Computed values

The reaction Ru(EtCp)* + H2 → RuH(EtCp)* + H* (with that H on an atom that held the fragment) on amorphous Si3N4 with 4.3 NH2 and 4.3 NH per nm², carrying the product of N-H* + Ru(EtCp)(NC4H4) → N-Ru(EtCp)* + pyrrole (1.16 nm² cell, gas at 10 Pa) was studied in transition-state theory on rev-vdW-DF2//r²SCAN+rVV10 (remark: not checked against measurements; a higher saddle may lie on the way; a lower path may exist; its edge-sharing tetrahedra may be unusually reactive; one patch of a glass that a learned potential made; the precursor's own reaction is doubtful; the slab has a lower form), where its Arrhenius activation energy of the reaction from the adsorbed state (250 °C) equals 0.98 eV, its log10 of the rate constant of the reaction from the adsorbed state in s⁻¹ (250 °C) equals 1.0, its log10 of the reverse rate constant in s⁻¹ (250 °C) equals 4.4 and its log10 of the forward rate per site in s⁻¹, ignoring the reverse reaction (250 °C) equals -6.6.
Within transition-state theory on rev-vdW-DF2//r²SCAN+rVV10, the reaction MoOCl4 → MoOCl3* + Cl* on clean ruthenium (10-10) surface (0.92 nm² cell, gas at 10 Pa) (remark: this method missed its lab check on sticking probabilities; a bond of the adsorbed molecule is much longer than in the gas; its electronic state is in doubt; other bonds change too; r2SCAN+rVV10's magnetism here may be an artefact) is found to have a Arrhenius activation energy of the reaction from the adsorbed state (250 °C) of 0.17 eV and a log10 of the rate constant of the reaction from the adsorbed state in s⁻¹ (250 °C) of 11.0.